Simulation summary

## the gas-phase reaction WCl(NH2)5 → W(NH2)5 + Cl
PBE0-D3(BJ) results
reaction enthalpy for bond cleavage at 298 K: 270.2 kJ/mol
ΔS(298 K, 1 bar) for the reaction: 152 J/(mol K)

## a-InGaZnO$_{4}$ (low density, 4.75 g/cc), Zn atom (neighbours O at 1.96, 1.97, 1.98 and 2.01 Å; nearest metal Zn at 2.89 Å; 5.02 Å from the defect) at an O vacancy (charge +1; the missing O was bonded to 2 In and 1 Ga; nearest metals Ga at 1.9 Å, In at 2.0 Å, In at 2.5 Å, Ga at 3.3 Å and In at 3.7 Å)
LAK on r²SCAN geometries results
remark: a learned potential made the glass; this form is never the stable one in HSE06
N$_{s}$↑ − N$_{s}$↓ in the atom's PAW sphere: 0.002 electrons
p component of the local spin magnetization in the PAW sphere: 0.003 electrons
l = 2 spin population in the atom's PAW augmentation sphere: 0.002 electrons

## amorphous Ta2O5 with 4.7 OH per nm², reaction Mo(NMe2)4 → Mo(NMe2)3* + NMe2* (with one of the surface's OH2 pulled off it and onto the Mo in the product's settled form; Mo(NMe2)4 = tetrakis(dimethylamido)molybdenum), 1.27 nm² cell
r²SCAN+rVV10 results
remark: not checked against measurements; one patch of a glass that a learned potential made; the slab has a lower form
ΔE, separated reactants → adsorbed products, annealed surface: -1.51 eV

## gas-phase dissociative electron attachment e⁻ + AlH2(OEt) → AlH2⁻ + OEt
PBE0-D3(BJ)//ωB97X-D3(BJ) results
remark: not checked against measurements; a structure keeps a stray imaginary mode
0 K thermochemical threshold energy: 3.63 eV

## gaseous Sn(allyl), name: (allyl)tin
CCSD(T)//ωB97X-D3(BJ) results
remark: not checked against measurements
first vertical ionization energy: 6.43 eV
adiabatic ionization energy: 6.40 eV
vertical electron affinity: 0.43 eV
adiabatic electron affinity (anion optimises to a rearranged structure): 0.75 eV
vertical detachment energy of the rearranged anion: 1.16 eV

## amorphous HfO$_{2}$ with 6.7 OH/nm², reaction O-H* + InMe3 → O-InMe2* + CH4 (InMe3 = trimethylindium), 1.19 nm² cell, gas at 10 Pa
transition-state theory on ωB97M-V//r²SCAN+rVV10 results
remark: r2SCAN+rVV10 missed its lab check on sticking probabilities; one patch of a glass that a learned potential made
lg(r$_{net}$ / s⁻¹) per site, competing pathways excluded, T = 150 °C: 4.3
lg(r$_{net}$ / s⁻¹) per site, competing pathways excluded, T = 250 °C: 3.9
lg(r$_{net}$ / s⁻¹) per site, competing pathways excluded, T = 350 °C: 3.2
lg(r$_{net}$ / s⁻¹) per site, competing pathways excluded, T = 450 °C: 2.6

## Ge:P (Fd-3m, [P] = 8.1×10²⁰ cm⁻³, 1.85% of Ge sites), periodic array of neutral dopants, at the undoped r2SCAN lattice, no spin-orbit coupling, conduction band edge taken at L
TASK on r²SCAN geometries results
remark: the same calculation in HSE06 missed its lab check
optical bandgap increase with E$_{F}$ raised rigidly in the undoped host bands to give the same electron count: 0.584 eV
electron effective mass from the plasma frequency (undoped host, rigid bands, same n): 0.171 m_e
unscreened plasma energy E$_{p}$ for an equal density of conduction electrons in the frozen band structure of the undoped crystal: 2.56 eV

## dissociative attachment process e + RuOCl₂ → O + RuCl₂⁻ in the gas phase
PBE0-D3(BJ)//ωB97X-D3(BJ) results
remark: not checked against measurements; a ground state's spin is unsure
0 K thermochemical threshold energy: 1.57 eV